{"compound": "PbCdSeTe", "space_group": "P1", "system": "Al substituting for Pb (next to 3 Se), 1 in 9", "method": "r2SCAN+rVV10", "remark": "doubtful", "substitutional energy [eV]": 0.12}
{"compound": "Au2Ge2Sr3", "system": "(001)-oriented film, ca. 14 Å thick, in the ordered crystal's own setting, outermost Sr sites occupied by Na", "method": "PBEsol", "avg. NN distance r_NN [Å]": 2.793, "thickness between the outermost atoms [Å]": 12.37, "distance from a substituted site to the nearest host atom in the film [Å]": 3.017}
{"compound": "tetragonal BiIn2Sb", "space_group": "I-42d, No. 122", "method": "r2SCAN", "cell parameter a [Å]": 6.660, "lattice constant c [Å]": 13.30, "ρ_calc [g/cc]": 6.309, "avg. NN distance r_NN [Å]": 2.866, "shortest interatomic distance [Å]": 2.849}
{"compound": "tetragonal BeLi2SiTe4", "space_group": "I-4, No. 82", "system": "Al_Be, on 1 of 4 sublattice sites", "method": "mBJ", "calculated largest spacing between adjacent energy levels near the Fermi level [eV]": 1.820, "calculated E_LUMO − E_HOMO [eV]": 0.000}
{"compound": "chalcopyrite AgGaSe2", "system": "Cu_Ga, on 1 of 8 sublattice sites", "method": "PBEsol", "remark": "doubtful", "substitutional energy [eV]": 1.80}
{"compound": "tetragonal FeKO2", "space_group": "I-42d, No. 122", "system": "Mn_Fe, on 1 of 8 sublattice sites", "method": "r2SCAN+rVV10", "substitutional energy [eV]": -0.60}
{"compound": "rhombohedral AlBaPd2", "space_group": "R-3m, No. 166", "system": "V_Pd^0, 52-atom supercell, referenced to the pure elements", "method": "PET-OMat-S (machine-learned potential)", "E_form [eV]": 1.46}
{"compound": "tetragonal Mn2VZn (1 1 0) surface", "space_group": "P4/mmm, No. 123", "system": "thickness t = 4.1 Å", "method": "SevenNet-l3i5 (machine-learned potential)", "specific surface energy [J/m^2]": 2.08}